Within PET-OMat-S (machine-learned potential), O6Sn2W [P4_2/mnm] is found to have an elastic modulus C44 of 69.21 GPa, a Poisson's ratio (Hill) of 0.312, a polycrystalline longitudinal elastic wave velocity vl of 6.193 km s⁻¹, a polycrystalline transverse sound velocity of 3.236 km s⁻¹ and a Debye temperature from elastic constants of 464.1 K.

Fe7Ga [I4/mmm] was studied in PET-OMat-S (machine-learned potential), where its elastic modulus C44 equals 111.0 GPa, its Poisson's ratio (Hill) equals 0.288, its polycrystalline longitudinal elastic wave velocity vl equals 5.148 km s⁻¹, its polycrystalline transverse sound velocity equals 2.808 km s⁻¹ and its Debye temperature from elastic constants equals 410.2 K.

Within SevenNet-0 (machine-learned potential), AgPd3Sc2 [P4mm] is found to have an elastic modulus C44 of 30.57 GPa and a Poisson's ratio (Hill) of 0.414.

Mo5Nb [P-3m1] was studied in PET-OMAD-S (machine-learned potential), where its elastic modulus C44 equals 103.6 GPa, its Poisson's ratio (Hill) equals 0.343, its polycrystalline longitudinal elastic wave velocity vl equals 5.927 km s⁻¹, its polycrystalline transverse sound velocity equals 2.900 km s⁻¹ and its Debye temperature from elastic constants equals 387.7 K.

Within PET-OMat-S (machine-learned potential), Ta2Si (ditantalum silicide) [I4/mmm] is found to have an elastic modulus C44 of 73.33 GPa, a Poisson's ratio (Hill) of 0.317, a polycrystalline longitudinal elastic wave velocity vl of 4.784 km s⁻¹, a polycrystalline transverse sound velocity of 2.477 km s⁻¹ and a Debye temperature from elastic constants of 323.4 K.

GaMoNi2 [P4/mmm] was studied in PET-OMat-S (machine-learned potential), where its elastic modulus C44 equals 120.2 GPa, its Poisson's ratio (Hill) equals 0.318, its polycrystalline longitudinal elastic wave velocity vl equals 5.648 km s⁻¹, its polycrystalline transverse sound velocity equals 2.918 km s⁻¹ and its Debye temperature from elastic constants equals 417.2 K.

Within PET-OMat-S (machine-learned potential), PSiTl [R3m] is found to have an elastic modulus C44 of 27.27 GPa, a Poisson's ratio (Hill) of 0.272, a polycrystalline longitudinal elastic wave velocity vl of 4.041 km s⁻¹, a polycrystalline transverse sound velocity of 2.262 km s⁻¹ and a Debye temperature from elastic constants of 254.9 K.

Within PET-OMat-S (machine-learned potential), AlCo5 [P4/mmm] (remark: doubtful: the cell is unstable against strain in DFT) is found to have an elastic modulus C44 of 135.0 GPa, a Poisson's ratio (Hill) of 0.359, a polycrystalline longitudinal elastic wave velocity vl of 5.603 km s⁻¹, a polycrystalline transverse sound velocity of 2.624 km s⁻¹ and a Debye temperature from elastic constants of 392.0 K.

As3Ga4InN2 [R3m] was studied in PET-OMat-S (machine-learned potential), where its elastic modulus C44 equals 27.19 GPa, its Poisson's ratio (Hill) equals 0.336, its empirically estimated Vickers hardness equals 3.903 GPa, its polycrystalline longitudinal elastic wave velocity vl equals 4.378 km s⁻¹, its polycrystalline transverse sound velocity equals 2.176 km s⁻¹ and its Debye temperature from elastic constants equals 269.4 K.

Within PET-MAD-S 1.6 (machine-learned potential), AtO4Sc3 [P4/mmm] is found to have an elastic modulus C44 of 18.18 GPa and a Poisson's ratio (Hill) of 0.261.

C3Cr2Ti2 [R3m] was studied in MACE-MPA-0 (machine-learned potential), where its elastic modulus C44 equals 71.08 GPa, its Poisson's ratio (Hill) equals 0.300, its polycrystalline longitudinal elastic wave velocity vl equals 7.657 km s⁻¹, its polycrystalline transverse sound velocity equals 4.090 km s⁻¹ and its Debye temperature from elastic constants equals 631.9 K.

GeMn7 [Fm-3m] was studied in r2SCAN meta-GGA, where its elastic modulus C44 equals 70.27 GPa, its largest local spin magnetic moment μ_spin equals 3.780 μB and its Poisson's ratio (Hill) equals 0.168.